DFT results

## amorphous In-Ga oxide (In:Ga = 2:1), O atom (of a hydroxyl; neighbours In at 2.10 Å (which has 6 O), In at 2.12 Å (6 O); H at 0.982 Å; 0.98 Å from the defect) at interstitial H (charge +1; as a hydroxyl; nearest metals In at 2.5 Å, In at 2.5 Å, In at 2.6 Å, In at 2.9 Å and Ga at 3.0 Å), 1 eV broadening, energy scale calibrated to ZnO's measured peak
LAK with a full core hole on r2SCAN geometries results
remark: such values missed their lab check; a learned potential made the glass
photon energy at which the O K-edge absorption cross section first reaches 0.25 Mb: 533.22 eV
O K-edge XAS centroid (528–548 eV): 539.50 eV
position of the 1st of 3 absorption peaks at the O K edge: 537.4 eV
E_peak (O K-edge XAS, 2nd of 3 peaks): 541.8 eV
O K-edge XANES peak position (peak 3 of 3): 546.7 eV

## amorphous In-Ga-Zn oxide (In:Ga:Zn = 1:4:1), mean spectrum of 8 random O atoms, defect-free, quenched sample 8, 1 eV broadening, energy scale calibrated to ZnO's measured peak
LAK with a full core hole on r2SCAN geometries results
remark: such values missed their lab check; a learned potential made the glass
photon energy at which the O K-edge absorption cross section first reaches 0.25 Mb: 532.57 eV
O K-edge XAS centroid (528–548 eV): 538.72 eV
position of the 1st of 2 absorption peaks at the O K edge: 534.7 eV
E_peak (O K-edge XAS, 2nd of 2 peaks): 538.2 eV

## amorphous InGaZnO4 (cooled at 3 K/ps), O atom (of those within 4 Å) whose 1s level changes most at an O vacancy (charge 0)
LAK with a full core hole on r2SCAN geometries results
remark: such values missed their lab check; a learned potential made the glass; some sites may ionize in a larger cell; some sites include a lasting rearrangement of the glass
mean O K-edge absorption onset over the 6 sites bonded to 1 In, 1 Ga and 1 Zn (cross-section threshold 0.25 Mb, 1 eV broadening, calibrated to the measured ZnO peak): 531.60 eV
centroid of the O K-edge X-ray absorption spectrum between 528 and 548 eV, broadened by 1 eV, aligned to the experimental peak of ZnO and averaged over 31 sites: 538.52 eV
lowest O K-edge XAS centroid among 31 sites (528–548 eV window, 1 eV broadening, aligned to the experimental peak of ZnO): 537.94 eV
O K-edge absorption centroid (528–548 eV, 1 eV broadening, calibrated to the measured ZnO peak, maximum over 31 sites): 539.07 eV
1-sigma spread of the intensity-weighted mean energy of the O K-edge absorption over 31 sites: 0.28 eV

## amorphous In-Ga-Zn-O (In:Ga:Zn = 1:1:2), O atom (neighbours Ga at 1.96 Å (which has 5 O), Zn at 2.08 Å (5 O), In at 2.15 Å (6 O), In at 2.18 Å (5 O)), non-defective cell, melt-quench realization 7, spectrum broadened by 1 eV, photon energies calibrated using the experimental ZnO peak
r2SCAN with half a core hole results
remark: such values missed their lab check; a learned potential made the glass
photon energy at which the O K-edge absorption cross section first reaches 0.25 Mb: 531.50 eV
O K-edge XAS centroid (528–548 eV): 539.11 eV
position of the 1st of 3 absorption peaks at the O K edge: 534.0 eV
E_peak (O K-edge XAS, 2nd of 3 peaks): 538.9 eV
O K-edge XANES peak position (peak 3 of 3): 546.9 eV